DFT results

| Formula | Symmetry | Case | Theory | Remark | Surface energy relative to the bulk and H2 molecules [J/m²] |
|---|---|---|---|---|---|
| GeSi5 | Pmn21 | (010) surface, 11.6 Å film, hydrogen-capped | PET-OMAD-S (machine-learned potential) | - | 0.229 |
| orthorhombic ordered Si0.5Ge0.5 | Pnnm, #58 | (100) facet, slab thickness 11.1 Å, H-passivated | WC | doubtful: it includes the strain energy of another functional's geometry | 0.545 |
| orthorhombic SnGe2 | Imma, #74 | (110) facet, slab thickness 4.0 Å, H-passivated | HSE06 | doubtful: it includes the strain energy of another functional's geometry | 0.345 |
| Ge5Si | P21 | (001) surface, 11.8 Å film, hydrogen-capped | r2SCAN+rVV10 | doubtful: it includes the strain energy of another functional's geometry | 0.465 |
| monoclinic Sn3Ge2Si | Cm, #8 | (010) facet, slab thickness 6.4 Å, H-passivated | r²SCAN | - | 0.385 |
| alpha-Sn | - | (311) facet, slab thickness 9.9 Å, H-passivated | HSE06 | doubtful: it includes the strain energy of another functional's geometry | 0.555 |
| orthorhombic ordered Sn0.25Ge0.75 | Pmm2, #25 | (110) facet, slab thickness 7.1 Å, H-passivated | PBEsol | - | 0.439 |
| orthorhombic SnGe5 | Cmc2_1, #36 | (110) facet, slab thickness 12.3 Å, H-passivated | r²SCAN | - | 0.386 |